Q: What does r²SCAN give for NdFe2P2 (space group I4/mmm) (remark: 4f moments left out)?
A: The net magnetization is 0.00 Bohr magnetons per atom.

Q: What does r²SCAN give for Sc$_2$OsZn (space group Fm$\bar{3}$m, #225)?
A: The net magnetization is 0.00 Bohr magnetons per atom.

Task: estimate the r²SCAN result for Sc$_4$Ir$_2$Pt (space group Fd$\bar{3}$m, #227).
Answer: net magnetization 0.00 Bohr magnetons per atom

Task: estimate the r²SCAN result for RbAg$_2$AsO$_4$ (space group I$\bar{4}$2m, #121).
Answer: net magnetization 0.00 Bohr magnetons per atom

Task: estimate the r²SCAN result for 2H Cu$_3$Al martensite.
Answer: net magnetization 0.00 Bohr magnetons per atom

Task: estimate the r²SCAN result for Mn7Ni9 (space group I4/mmm) (remark: the magnetic order is undecided).
Answer: net magnetization 0.35 Bohr magnetons per atom

Task: estimate the r²SCAN result for YPdSn (space group Pnma, #62).
Answer: net magnetization 0.00 Bohr magnetons per atom

Task: estimate the r2SCAN+rVV10 result for Sc$_2$(SeO$_3$)$_3$ (space group P6$_3$/m, #176).
Answer: net magnetization 0.00 Bohr magnetons per atom